Computed values

Formula  Symmetry  System  Theory  Remark  Result
SnGe$_{3}$Si$_{10}$  No. 160  point defect V$_{\mathrm{Si}}$ (q = 0) (site 4 of 10), 42-atom cell  DFT (PBEsol)  -  mean density of states in a window of roughly ±0.4 eV centred on E$_{F}$ 0.162 states/eV per atom
Pd$_{2}$CuSn  No. 47  point defect Au$_{\mathrm{Pd}}$ (site 3 of 5), 12.5% Au  r²SCAN+SOC  -  mean density of states in a window of roughly ±0.4 eV centred on E$_{F}$ 0.437 states/eV per atom
Ca2CuZn4Ge3  C222  As substituting for Ge (4-fold site), 1 in 9  vdW-DF3-opt1  -  mean density of states in a window of roughly ±0.4 eV centred on E$_{F}$ 0.263 states/eV per atom
Zr$_{3}$Co$_{2}$PdAl$_{3}$  No. 157  point defect Al$_{\mathrm{Zr}}$ (q = 0), 27-atom cell  r2SCAN meta-GGA  -  mean density of states in a window of roughly ±0.4 eV centred on E$_{F}$ 0.581 states/eV per atom
Ti2GaN  P63/mmc  Pb substituting for Ti, 1 in 16  r2SCAN meta-GGA  -  mean density of states in a window of roughly ±0.4 eV centred on E$_{F}$ 0.432 states/eV per atom
CaAg5  F-43m  neutral Ag vacancy (16-fold site), 24-atom cell  AM05  doubtful: a label or description may not fit the structure that was computed  mean density of states in a window of roughly ±0.4 eV centred on E$_{F}$ 0.362 states/eV per atom
FeCoGaSi  No. 216  point defect V$_{\mathrm{Ga}}$ (q = 0), 32-atom cell  WC  -  mean density of states in a window of roughly ±0.4 eV centred on E$_{F}$ 0.430 states/eV per atom
CoNiCu$_{2}$  No. 156  point defect V$_{\mathrm{Ni}}$ (q = 0), 36-atom cell  r2SCAN meta-GGA  -  mean density of states in a window of roughly ±0.4 eV centred on E$_{F}$ 0.683 states/eV per atom; electron spin polarization in an energy window around E$_{F}$ -58.40 %; highest spin moment of any atom 2.009 Bohr magnetons
TaW$_{4}$Mo  No. 11  point defect V$_{\mathrm{W}}$ (q = 0) (next to 3 Mo and 5 W), 24-atom cell  HSE06 hybrid DFT  -  mean density of states in a window of roughly ±0.4 eV centred on E$_{F}$ 0.470 states/eV per atom
MoRh$_{8}$  No. 139  -  HSE06 hybrid DFT  -  mean density of states in a window of roughly ±0.4 eV centred on E$_{F}$ 0.660 states/eV per atom
YCu$_{6}$O$_{8}$  No. 225  point defect V$_{\mathrm{O}}$ (q = 0), 60-atom cell  LDA+U  -  mean density of states in a window of roughly ±0.4 eV centred on E$_{F}$ 0.441 states/eV per atom
1T-palladium disulfide  No. 164  -  rMS-RPBEl  -  mean density of states in a window of roughly ±0.4 eV centred on E$_{F}$ 0.274 states/eV per atom
Ru$_{2}$CoAl$_{3}$  No. 129  point defect Ru$_{\mathrm{Al}}$ (q = 0) (8-fold site), 24-atom cell  DFT (PBEsol)  -  mean density of states in a window of roughly ±0.4 eV centred on E$_{F}$ 0.636 states/eV per atom; electron spin polarization in an energy window around E$_{F}$ 0.09 %; highest spin moment of any atom 0.986 Bohr magnetons
Hf$_{5}$AlSn$_{2}$  No. 15  -  rev-vdW-DF2  -  mean density of states in a window of roughly ±0.4 eV centred on E$_{F}$ 0.814 states/eV per atom
Nb$_{3}$V$_{2}$C$_{2}$N$_{3}$  No. 156  point defect Vac$_{\mathrm{V}}$ (q = 0) (next to 3 C and 3 N), 40-atom cell  SCAN+rVV10  -  mean density of states in a window of roughly ±0.4 eV centred on E$_{F}$ 0.411 states/eV per atom
Pt$_{5}$Se$_{9}$Te  No. 1  -  r²SCAN+rVV10  -  mean density of states in a window of roughly ±0.4 eV centred on E$_{F}$ 0.249 states/eV per atom